[DFT-r2SCAN] alpha-aluminium oxide (R-3c), Br-on-O substitution (Br_O), charge +1, atom: Al with 5 O at 1.75 to 2.10 Å and 1 Br at 2.31 Å, 2.3 Å from the defect: QTAIM atomic charge of Al in the ground state = 2.49 e, Δq_Bader(Al) relative to the pristine bulk = -0.02 e
[DFT-r2SCAN] aluminium nitride (AlN), N-on-Al antisite (N_Al), charge +2, atom: Al with 4 N at 1.85 to 2.05 Å, 3.1 Å from the defect: QTAIM atomic charge of Al in the ground state = 2.39 e, Δq_Bader(Al) relative to the pristine bulk = -0.01 e